Compound & System & Method & Remark & Ru 3d5/2 binding energy (referenced to the Fermi level, calibrated to one measured line) [eV] & Ru 3d5/2 chemical shift referenced to the substrate's own Ru 3d5/2 line [eV] & Initial-state component of the Ru 3d5/2 binding energy shift with respect to the substrate line [eV] & Final-state (screening) contribution to the Ru 3d5/2 binding energy shift from the substrate line [eV] \\
\hline
Ru(0001) with one hcp-bound O atom per four top-layer Ru atoms (2×2 periodicity) & Ru atom (in C8H10O2Ru; bonded to 6 C, and to 2 Ru of the surface) of the adsorbed product of the step Ru(dmbd)(CO)3 → Ru(dmbd)(CO)2* + CO* (dmbd = 2,3-dimethylbutadiene), adsorbed at a surface density of 0.99 × 10¹⁴ per cm² & r²SCAN ΔSCF on r²SCAN+rVV10 geometries & its lab check passed, but had no case like this; the product may have lower forms; less sure for a transition metal in a compound & 280.08 & 0.08 & -0.40 & 0.48 \\